As$_{2}$Se$_{3}$ in the amorphous state, one CH4 molecule
functional: r2SCAN+rVV10
remark: not checked against measurements; a learned potential made the glass
E(host + gas) − E(host) − E(free gas) at the most stable site (median of 5 cells): -0.12 eV
median of the minimum-energy-site solution energies of 5 cells (ZPVE included, free gas as reference, negative means bound): -0.07 eV

Y$_{2}$Si$_{2}$O$_{7}$ in the amorphous state, one He atom
functional: rev-vdW-DF2 on r2SCAN+rVV10 geometries
remark: not checked against measurements; a learned potential made the glass
E(host + gas) − E(host) − E(free gas) at the most stable site (median of 5 cells): 0.07 eV